Computed values

Compound	Symmetry	System	Functional	Remark	Result
LiRb2N	P-4m2	-	r2SCAN+D3(BJ)	-	density of states within about 0.4 eV of the Fermi level 0.596 states/eV per atom
Ta5Nb3Pt2	Amm2	-	DFT-LDA	-	density of states within about 0.4 eV of the Fermi level 1.026 states/eV per atom
TaWMo2S8	P3m1	on the lattice of TaWV2S8	HSE06+D3(BJ)	-	density of states within about 0.4 eV of the Fermi level 0.147 states/eV per atom
Y3ScHf4Ag4	Cm	-	AM05	-	density of states within about 0.4 eV of the Fermi level 0.870 states/eV per atom
Cu5Sn	C2/m	-	r2SCAN meta-GGA	-	density of states within about 0.4 eV of the Fermi level 0.277 states/eV per atom
Hf8Ga2SiGe	P422	-	DFT-LDA	-	density of states within about 0.4 eV of the Fermi level 0.816 states/eV per atom
AgZn2Al3	P2/m	-	DFT-LDA	-	density of states within about 0.4 eV of the Fermi level 0.309 states/eV per atom
La3PbO2	Fmmm	-	DFT-LDA	-	density of states within about 0.4 eV of the Fermi level 0.481 states/eV per atom
Mg6Ga3Si2Ge	C2	-2.4% biaxial strain in the (001) plane, other dimensions held	HSE06 hybrid DFT	-	density of states within about 0.4 eV of the Fermi level 0.160 states/eV per atom; energy relative to the unstrained cell 12.34 meV/atom; mean in-plane stress, positive in tension -4.468 GPa
W2Ti2S7Se	P3m1	+1.5% biaxial strain in the (0001) plane	HSEsol	-	density of states within about 0.4 eV of the Fermi level 0.189 states/eV per atom
TiV3C4	Pm-3m	-	HSE06 hybrid DFT	-	density of states within about 0.4 eV of the Fermi level 0.361 states/eV per atom
FePd2Pt	P4/mmm	-	TASK	-	density of states within about 0.4 eV of the Fermi level 0.627 states/eV per atom; spin polarisation near the Fermi level -37.51 %; largest spin moment on one atom 3.664 μB
Hf3TaS6Se2	C2/m	-	HSE06+D3(BJ)	-	density of states within about 0.4 eV of the Fermi level 0.277 states/eV per atom
Hf2Mo3VC6	P3m1	-	BLYP	-	density of states within about 0.4 eV of the Fermi level 0.462 states/eV per atom
HfRuSi	Pnma	-	DFT (PBEsol)	doubtful: the average over energy may be far from the value at the Fermi level itself, and can even change the other way	density of states within about 0.4 eV of the Fermi level 0.460 states/eV per atom
Sr3Sc2O7	I4/mmm	-	r2SCAN+rVV10	-	density of states within about 0.4 eV of the Fermi level 0.892 states/eV per atom